Computed values

P segregant at the N-terminated Mo(110)/TiN(111) coincidence interface, one solute atom per 0.98 nm², with TiN strained 0.2% and -2.7% to fit a 14:13 surface-cell match at 0.8° rotation / RPBE (remark: not checked against measurements; an idealized interface, with no sites tried inside the TiN) / segregation energy from a substitutional site in bulk Mo (negative if bound) (most stable site): -0.49 eV
Ag at the Σ19 (116) symmetric tilt grain boundary about [1-10] in bcc Mo, areal solute density 1/0.61 nm⁻² / RPBE (remark: the same calculation in r2SCAN missed its lab check) / segregation energy from a substitutional site in bulk Mo (negative if bound) (most stable site): -1.29 eV
Cl at the coincidence interface of Mo(110) with bcc Ta(110), one solute atom per 0.63 nm², matched at 9:8 surface cells, rotated by 19.5°, Ta strained by 1.1% and 1.1% / r2SCAN (remark: not checked against measurements; an idealized interface, with no sites tried inside the Ta; an atom of the conductor has entered the other material) / segregation energy from a substitutional site in bulk Mo (negative if bound) (most stable site): -1.84 eV
Ni at the Mo(110)/β-Si3N4(0001) coincidence interface, on the most strongly compressed Mo site, 1.05 nm²/solute, 15:2 matched surface cells, rotated 19.5°, Si3N4 strained by 3.6%/1.5% / r2SCAN (remark: not checked against measurements; an idealized interface, with no sites tried inside the Si3N4) / segregation energy from a substitutional site in bulk Mo (negative if bound): -0.01 eV
Si at the Mo/SiO2 coincidence phase boundary, (110) plane of Mo against the O-terminated (0001) plane of α-quartz SiO2, most open Mo site substituted (one solute per 1.19 nm²), 17:6 commensurate cells, misorientation 4.7°, SiO2 strains -0.9% and -4.3% / r2SCAN (remark: not checked against measurements; an idealized interface, with no sites tried inside the SiO2; the partner has distorted) / segregation energy from a substitutional site in bulk Mo (negative if bound): 0.14 eV
Ti at the coincidence interface of Mo(110) with N-terminated WC-type TaN(0001), one solute atom per 1.05 nm², matched at 15:14 surface cells, rotated by 0.4°, TaN strained by 1.4% and -0.7% / PBEsol (remark: not checked against measurements; an idealized interface, with no sites tried inside the TaN) / segregation energy from a substitutional site in bulk Mo (negative if bound) (most stable site): -0.86 eV
Re segregant at the Al-terminated Mo(110)/α-Al2O3(0001) coincidence interface, Mo-site substitutional solute 1.5 Å off the interface plane, 1 solute per 0.77 nm², 11:4 surface-cell ratio, 7.1° in-plane rotation, Al2O3 under 2.4% and -3.9% strain / r2SCAN (remark: not checked against measurements; an idealized interface, with no sites tried inside the Al2O3; the cell's two interfaces act on each other across the thin layer) / segregation energy from a substitutional site in bulk Mo (negative if bound): -0.21 eV